## hexagonal-diamond germanium (space group P6_3/mmc)
Tersoff (force field) results
stiffness matrix element C44: 53.62 GPa
Poisson's ratio (Voigt–Reuss–Hill average): 0.195
empirical Vickers hardness estimate: 8.770 GPa
aggregate compressional wave velocity VP: 5.362 km s⁻¹
aggregate shear-wave velocity VS: 3.301 km s⁻¹
Debye temperature from elastic constants: 383.4 K
experimental value: Ge (Fd-3m): Poisson's ratio 0.278 (close to -s12/s11, cube-axis value), longitudinal speed of sound 5400 m/s, transverse speed of sound 3.1 km/s (293 K); Ge (diamond, Fd-3m): Vickers hardness 780 kgf/mm², Debye temperature 370 K (0 K)

## δ-Ni5Ga3, uniaxially strained by +1% along [001]
GGA-PBEsol results
longest Ni–neighbour distance in the first coordination sphere: 2.637 Å
mean ε_trans: -0.358 %